Simulation summary

formula	case	method	remark	thermochemical threshold at 0 K [eV]
gas-phase reaction e + CH2CHO → CHCHO + H⁺ + 2e	parent molecule: vinoxy radical	CCSD(T)//ωB97X-D3(BJ)	not checked against measurements; a species has a lower, rearranged form	18.28
dissociative attachment process e + IF7 → F + IF6⁻ in the gas phase	-	r2SCAN-D4//ωB97X-D3(BJ)	not checked against measurements	-3.55
gas-phase Br⁺ formation via e⁻ + SnBr → Sn + Br⁺ + 2e⁻	-	r2SCAN-D4//ωB97X-D3(BJ)	not checked against measurements; an atom's spin-orbit lowering may be too small	15.29
electron-impact ion-pair formation from gas-phase GeF(NH2) giving Ge(NH2)⁺ and F⁻	-	CCSD(T)//ωB97X-D3(BJ)	not checked against measurements	9.02
gas-phase dissociative ionization e⁻ + BMe(OH)2 → BMe(OH)⁺ + OH + 2 e⁻	-	CCSD(T)//ωB97X-D3(BJ)	not checked against measurements	12.53
the gas-phase dissociative electron attachment e⁻ + Ti(OEt)3 → Ti(OEt)2 + OEt⁻	-	ωB97M-V//ωB97X-D3(BJ)	not checked against measurements	2.99
e + SnH(NH2) → NH2 + SnH+ + 2e (dissociative ionization, gas phase)	-	ωB97M-V//ωB97X-D3(BJ)	not checked against measurements	10.45
gas-phase dissociative ionization e⁻ + SnMeBr2 → SnMeBr + Br⁺ + 2 e⁻	-	PBE0-D3(BJ)//ωB97X-D3(BJ)	not checked against measurements	13.86
gas-phase reaction e + NbO2Br → NbO2 + Br⁺ + 2e	-	ωB97M-V//ωB97X-D3(BJ)	not checked against measurements	15.79
e + CHFCl → F + CHCl+ + 2e (dissociative ionization, gas phase)	-	PBE0-D3(BJ)//ωB97X-D3(BJ)	not checked against measurements	14.04
e + TaHCl4 → H + TaCl4+ + 2e (dissociative ionization, gas phase)	-	CCSD(T)//ωB97X-D3(BJ)	not checked against measurements	9.62
the gas-phase dissociative electron attachment e⁻ + pyrazole → C3H3N2 (SMILES C1=C[N]N=C1) + H⁻	-	ωB97M-V//ωB97X-D3(BJ)	not checked against measurements	3.88
dissociative electron ionisation of isolated AlBr3(C2H4) (products: AlBr3, C2H4⁺, 2 e⁻)	-	PBE0-D3(BJ)//ωB97X-D3(BJ)	not checked against measurements	10.79
gas-phase dissociative ionization e⁻ + GaH3(NHMe2) → GaH2(NHMe2)⁺ + H + 2 e⁻	-	CCSD(T)//ωB97X-D3(BJ)	not checked against measurements	8.94
e + LaF3 → F + LaF2+ + 2e (dissociative ionization, gas phase)	-	B2GP-PLYP-D3(BJ)//ωB97X-D3(BJ)	not checked against measurements	12.31
gas-phase dissociative electron attachment e⁻ + ZnH(NEt2) → ZnH⁻ + NEt2	-	B2GP-PLYP-D3(BJ)//ωB97X-D3(BJ)	not checked against measurements	2.38
gas-phase dissociative ionization e⁻ + SnMe(NMe2)2 → SnMe(NMe2)⁺ + NMe2 + 2 e⁻	-	PBE0-D3(BJ)//ωB97X-D3(BJ)	not checked against measurements	8.37
gas-phase dissociative ionization e⁻ + PMe2(NHtBu) → PMe(NHtBu) + CH3⁺ + 2 e⁻	-	B2GP-PLYP-D3(BJ)//ωB97X-D3(BJ)	not checked against measurements	12.62
the gas-phase dissociative electron attachment e⁻ + Ir(CO)2(NO) → Ir(CO)(NO)⁻ + CO	-	B2GP-PLYP-D3(BJ)//ωB97X-D3(BJ)	not checked against measurements	0.61
gas-phase dissociative electron attachment e⁻ + V(OiPr)3 → V(OiPr)2 + OiPr⁻	-	ωB97M-V//ωB97X-D3(BJ)	not checked against measurements	1.78
gas-phase dissociative electron attachment e⁻ + Zr(OMe)4 → Zr(OMe)3 + OCH3⁻	-	r2SCAN-D4//ωB97X-D3(BJ)	not checked against measurements	3.21
gas-phase dissociative ionization e⁻ + SiPhF3 → SiF3 + Ph⁺ + 2 e⁻	-	B2GP-PLYP-D3(BJ)//ωB97X-D3(BJ)	not checked against measurements	12.87
the gas-phase ion-pair formation e⁻ + SO2Br → SO2⁺ + Br⁻ + e⁻	-	r2SCAN-D4//ωB97X-D3(BJ)	not checked against measurements	9.16
gas-phase dissociative electron attachment e⁻ + SiF2(OtBu) → SiF(OtBu) + F⁻	-	r2SCAN-D4//ωB97X-D3(BJ)	not checked against measurements	1.51
the gas-phase dissociative electron attachment e⁻ + tBu-amd → (CH3)2CNC(CH3)NC(CH3)3 + CH3⁻	parent molecule: the neutral radical of the N,N'-di-tert-butylacetamidinato ligand	r2SCAN-D4//ωB97X-D3(BJ)	not checked against measurements	0.80
e + TeO(OH)2 → O + Te(OH)2+ + 2e (dissociative ionization, gas phase)	-	r2SCAN-D4//ωB97X-D3(BJ)	not checked against measurements	12.54
gas-phase dissociative electron attachment e⁻ + Hf(NMe2)3(OEt) → Hf(NMe2)3⁻ + OEt	-	B2GP-PLYP-D3(BJ)//ωB97X-D3(BJ)	not checked against measurements; a structure keeps a stray imaginary mode	5.15
gas-phase dissociative ionization e⁻ + Zr(CF3)(OMe)3 → Zr(CF3)(OMe)2 + OCH3⁺ (rearranged) + 2 e⁻	-	ωB97M-V//ωB97X-D3(BJ)	not checked against measurements	12.05
gas-phase dissociative electron attachment e⁻ + InCl2(dmae) → InCl(dmae) + Cl⁻	dmae: 2-dimethylaminoethoxo	r2SCAN-D4//ωB97X-D3(BJ)	not checked against measurements	0.39
gas-phase dissociative electron attachment e⁻ + InMe2(nPr) → InMe(nPr)⁻ + CH3	-	PBE0-D3(BJ)//ωB97X-D3(BJ)	not checked against measurements	1.44
gas-phase dissociative ionization e⁻ + RhCp(CO) → Rh(CO) + Cp⁺ + 2 e⁻	-	r2SCAN-D4//ωB97X-D3(BJ)	not checked against measurements; a ground state's spin is unsure	11.22
gas-phase dissociative electron attachment e⁻ + GeCl2(NMe2)2 → GeCl(NMe2)2 + Cl⁻	-	PBE0-D3(BJ)//ωB97X-D3(BJ)	not checked against measurements	0.47